| compound | symmetry | system | theory | remark | principal ²⁷Al hyperfine value (smallest in size) [MHz] | principal ²⁷Al hyperfine value (middle in size) [MHz] | principal ²⁷Al hyperfine value (largest in size) [MHz] |
|---|---|---|---|---|---|---|---|
| wurtzite AlN | P63mc | S on N's site next to Si on Al's site, charge +1, spin 1/2, about Cs symmetry, nucleus: Al with 4 N at 1.89 to 1.93 Å, 3.28 Å from the atom with the most spin | DFT-HSE06 | the isotropic part lacks core polarization | 51.8 | 51.8 | 59.6 |
| β-Ga2O3 | C2/m | Al on Ga's site next to Ca on Ga's site, charge 0, spin 1/2, on the Ga site with 6 O at a mean 2.00 Å and the Ga site with 6 O at a mean 2.00 Å, about C1 symmetry, nucleus: Al with 6 O at 1.88 to 1.96 Å, part of the defect, 1.96 Å from the atom with the most spin | DFT-HSE06 | the isotropic part lacks core polarization | -14.2 | -17.7 | -17.9 |
| monoclinic HfO2 | P21/c | Al on Hf's site next to Lu on Hf's site, charge -1, spin 1/2, about C1 symmetry, nucleus: Al with 6 O at 1.85 to 2.16 Å, part of the defect, 1.89 Å from the atom with the most spin | DFT-HSE06 | this charge is never the stable one; the isotropic part lacks core polarization | -12.0 | -14.2 | -14.8 |
| α-Al2O3 | R-3c | Cr on Al's site, charge +1, spin 1, about C1 symmetry, nucleus: Al with 6 O at 1.85 to 1.96 Å, 3.27 Å from the atom with the most spin | DFT-HSE06 | the isotropic part lacks core polarization | 3.77 | 3.88 | 6.37 |
| α-quartz GeO2 | - | Hf-Al pair (Hf_Ge–Al_Ge), charge 0, spin 1/2, about C1 symmetry, nucleus: Al with 4 O at 1.71 to 1.81 Å, part of the defect, 1.81 Å from the atom with the most spin | DFT-HSE06 | HSE06, which gave the structure, may spread the hole too far; the isotropic part lacks core polarization | -27.9 | -29.9 | -30.3 |
| HfZrO4 | Pc, monoclinic | Y-Al pair (Y_Zr–Al_Zr), polar orthorhombic phase, Hf and Zr in alternate (001) planes, charge -1, spin 1/2, about C1 symmetry, nucleus: Al with 6 O at 1.91 to 2.01 Å, part of the defect, 1.91 Å from the atom with the most spin | DFT-HSE06 | this charge is never the stable one; the isotropic part lacks core polarization | -27.3 | -30.1 | -30.5 |